{"formula": "transition state 1 in the aqueous-phase Ga–P scission of the GaP model cluster Ga(OH)₂(H₂O)-PH₂ by H₃PO₄", "case": "1 further explicit water, etchant at 1 mol/L, a path on which the metal first binds the new group; at this point: Ga-O forms", "xc": "B3LYP-D4/C-PCM", "length of the Ga–P bond to the leaving group [Å]": 2.315, "magnitude of the imaginary wavenumber [cm⁻¹]": 97, "gallium–oxygen separation along the forming bond [Å]": 2.579, "∠(forming bond, bond to LG) [degrees]": 86}